Computed values

1. Cu4 S2 Se1 Sn2 Te3 (No. 1): HSE06 hybrid DFT E_mix (ref. Cu2SnSSe2 and Cu2SnSTe2, both Cmc21) 5.197 meV per atom